Computed values

La₂PtPd₂(010) surface (space group Immm), 13.3 Å thick layer; r2SCAN meta-GGA; γ_surf 1.0 J/m^2
HfTi₂CrC₄(010) surface (space group C2/m), 6.1 Å thick layer; DFT (PBEsol); net magnetic moment μ 0.0 μB/atom
Ti₃Pd₅ (space group P4/mmm), palladium-site hafnium (Hf_{Pd}) (next to 9 Pd and 5 Ti), 1/20 substitution; DFT-LDA; density of electronic states g(E) within roughly 0.4 eV on either side of the Fermi level 0.969 states/eV per atom
Hf6InN (space group R-3), (11-20) surface, 4.2 Å film; DFT (PBEsol); γ_surf 2.1 J/m^2